DFT results

Task: estimate the DD-PBE0 on r2SCAN geometries result for an additional Ag atom in carbon-doped oxide (SiCOH) with one methyl per Si atom (Fermi level at mid-gap) (remark: not checked against measurements; the glass is a bond-switching model).
Answer: energetically favoured charge state 1 e

Q: What does DFT-PBEsol give for ruthenium grain-boundary diffusion along the CSL Σ5 (210)[001] symmetric tilt boundary in face-centred cubic copper (remark: the same calculation in r2SCAN missed its lab check)?
A: The energy penalty for substitutional occupancy by Ru relative to its most stable state there is 0.00 eV, the relative stability of the Ru_Cu–V_Cu pair (energy above the most stable Ru state there) is 0.39 eV and the Ru interstitial(cy) energy relative to the Ru ground-state configuration there is 0.19 eV.